Computed values

When NaPd5As2 (Immm) is calculated with r2SCAN meta-GGA, the Drude plasma frequency is 3.57 eV, the square root of the mean-square Fermi velocity is 4.39 ×10⁵ m/s, the bulk resistivity × electron mean free path is 18.9 ×10⁻¹⁶ Ω m², the minimum plasma frequency is 2.85 eV, the largest principal plasma frequency is 4.29 eV and the ρλ product along the best axis is 13.7 ×10⁻¹⁶ Ω m².

We ran r2SCAN+rVV10 on BaCoPuSe3 (Cmcm) and found that its Drude plasma frequency is 0.28 eV, its square root of the mean-square Fermi velocity is 2.00 ×10⁵ m/s, its minimum plasma frequency is 0.13 eV, its largest principal plasma frequency is 0.43 eV, its ρλ product along the best axis is 670 ×10⁻¹⁶ Ω m² and its spin polarisation of the current is 100 %.

We ran r2SCAN meta-GGA on LaGaSnGe (Pmmm) and found that its average Bader volume of La is 21.8 Å3, its average Bader volume of Ga is 21.8 Å3, its average Bader volume of Sn is 26.9 Å3 and its average Bader volume of Ge is 24.8 Å3.

When FeRhP6 (C2/m) is calculated with r2SCAN meta-GGA, the volume per atom is 15.4 Å3/atom.